Computed values

We ran RPBE//rev-vdW-DF2 on CH₃CH₂OH(ads) → CH₂CH₂OH(ads) + H(ads) on MeCp-covered Rh(111) (1.9 MeCp/nm²) (surface cell area 1.57 nm²) (remark: any barrier to entering the layer is left out) and found that its saddle-point energy with respect to the gaseous reactant is 1.35 eV. We ran optB88-vdW//rev-vdW-DF2 on the H-abstraction step Mo((CH₃)₃CN)2(N(CH₃)₂)2* → Mo(CH₃C(CH₂)(CH₃)N)((CH₃)₃CN)(N(CH₃)₂)2* + H* on Mo(110) with a CO precoverage of 4.6 per nm² (surface cell area 1.75 nm²) (remark: the same calculation in rev-vdW-DF2 missed its lab check on clean surfaces' barriers; any barrier to entering the layer is left out) and found that its saddle-point energy with respect to the gaseous reactant is -4.18 eV. When the reaction CH3CH(CH3)OH* → CH3CH(CH2)OH* + H* on Ru(0001) precovered with 1.3 dmpd per nm² (1.59 nm² cell, dmpd: 2,4-dimethylpentadienyl) is calculated with rev-vdW-DF2 (remark: this method missed its lab check on clean surfaces' barriers; any barrier to entering the layer is left out), the saddle-point energy with respect to the gaseous reactant is -0.08 eV.